{"compound": "antifluorite Na₂Te", "system": "at 2 GPa", "method": "AM05", "average electron effective mass [m₀]": 0.22}